langasite-type Ba₃Ga₃TaSi₂O₁₄; DD-RSH-CAM with spin-orbit coupling; calculated excess of the least direct gap over the band gap by DD-RSH-CAM 0.11 eV
Ga₂TeSe in P6̄m2, #187; DD-RSH-CAM with spin-orbit coupling; calculated excess of the least direct gap over the band gap by DD-RSH-CAM 0.00 eV
Na₄WO₅ in P1̄, #2; DD-RSH-CAM with spin-orbit coupling; calculated excess of the least direct gap over the band gap by DD-RSH-CAM 0.02 eV
Cu2Ga2Te3S in C2; DD-RSH-CAM with spin-orbit coupling; calculated excess of the least direct gap over the band gap by DD-RSH-CAM 0.00 eV
BaZnTe₂O₇ in Ama2, #40; DD-RSH-CAM with spin-orbit coupling; calculated excess of the least direct gap over the band gap by DD-RSH-CAM 0.02 eV
InAsF₆ in R3̄, #148; DD-RSH-CAM with spin-orbit coupling; calculated excess of the least direct gap over the band gap by DD-RSH-CAM 0.23 eV
SrWN₃ in P1, #1; DD-RSH-CAM with spin-orbit coupling; calculated excess of the least direct gap over the band gap by DD-RSH-CAM 0.30 eV
MgZrN₂ in P3m1, #156; DD-RSH-CAM with spin-orbit coupling; calculated excess of the least direct gap over the band gap by DD-RSH-CAM 0.88 eV
Sr₅Nb₄O₁₅ in P3̄m1, #164; DD-RSH-CAM with spin-orbit coupling; calculated excess of the least direct gap over the band gap by DD-RSH-CAM 0.04 eV
Cu2ZnSiSe4 in Pmn21; DD-RSH-CAM with spin-orbit coupling; calculated excess of the least direct gap over the band gap by DD-RSH-CAM 0.00 eV
LiTlCdSe₃ in Cm, #8; DD-RSH-CAM with spin-orbit coupling; calculated excess of the least direct gap over the band gap by DD-RSH-CAM 0.00 eV
Sn3WO6 in R3; DD-RSH-CAM with spin-orbit coupling; calculated excess of the least direct gap over the band gap by DD-RSH-CAM 0.12 eV
InAlSeS₂ in Cmc2₁, #36; DD-RSH-CAM with spin-orbit coupling; calculated excess of the least direct gap over the band gap by DD-RSH-CAM 0.12 eV
HgCdS₂ in P3m1, #156; DD-RSH-CAM with spin-orbit coupling; calculated excess of the least direct gap over the band gap by DD-RSH-CAM 0.00 eV
Ag₂HgSiSeS₃ in Cm, #8; DD-RSH-CAM with spin-orbit coupling; calculated excess of the least direct gap over the band gap by DD-RSH-CAM 0.22 eV
CdGeTeO6 in P312; DD-RSH-CAM with spin-orbit coupling; calculated excess of the least direct gap over the band gap by DD-RSH-CAM 0.48 eV
monoclinic AlNbO₄; DD-RSH-CAM with spin-orbit coupling; calculated excess of the least direct gap over the band gap by DD-RSH-CAM 0.27 eV
Ca₄Al₂Si₂O₁₁ in R3̄c, #167; DD-RSH-CAM; calculated excess of the least direct gap over the band gap by DD-RSH-CAM 0.08 eV
ZnGa₄As₄S in R3m, #160; DD-RSH-CAM with spin-orbit coupling; calculated excess of the least direct gap over the band gap by DD-RSH-CAM 0.00 eV
CaNdYBeO₅ in Pna2₁, #33; DD-RSH-CAM (remark: 4f levels left out); calculated excess of the least direct gap over the band gap by DD-RSH-CAM 0.00 eV
ZnAlPS in R3m, #160; DD-RSH-CAM with spin-orbit coupling; calculated excess of the least direct gap over the band gap by DD-RSH-CAM 0.23 eV